Calculated properties

Formula; Case; Functional; Remark; ΔEFS vs. neutral site + HF(g) [eV]
near-interface regular Si–O bond, a-HfO2 on a-SiO2; 1.3 Å into the amorphous SiO2 from interface 1, total charge 0, reaction: Si-O + HF → Si-F + H-O; r2SCAN; "one path at one site in one model; an end point may not be fully relaxed; not checked against measurements"; 1.10
ordinary bond between two Si atoms near the boundary between SiO2 and Si0.5Ge0.5(001) epitaxially strained to Si; 1.6 Å into the Si0.5Ge0.5 from interface 1, total charge 0, reaction: Si-Si + HF → Si-F + H-Si; HISS; "one path at one site in one model; the products have a lower arrangement; not checked against measurements"; 0.11